DFT results

Formula & Symmetry & System & Method & Result \\
\hline
Rb$_2$NaInI$_4$ & P2/m & point defect Te$_{I}$ (next to 2 In, 1 Na and 3 Rb), sublattice concentration 1/16 & vdW-DF-cx & net spin moment of the cell 1 μB; largest spin moment on one atom 0.181 μB \\
TiV$_4$Mo$_3$ & P4/mmm & - & r²SCAN+SOC & density of states within about 0.4 eV of the Fermi level 1.209 states/eV per atom \\